DFT results

1. Mn at the Σ7 (321)[-111] symmetric tilt grain boundary in fcc Ir, substituting for Ir, 3.62 solute atoms per nm²: LDA + Landauer transport (remark: the same calculation in r2SCAN missed its lab check on pure metals' clean boundaries; what a magnetic solute adds depends strongly on the functional; may not be converged) spin-up resistance-area product 1.54 fΩ m², spin-down specific resistance 1.72 fΩ m²